DFT results

When a (0001)-oriented RbMo₃Te₃ surface (P6₃/m) (9.1 Å thick layer) is calculated with PBEsol, the ionization potential is 4.3 eV.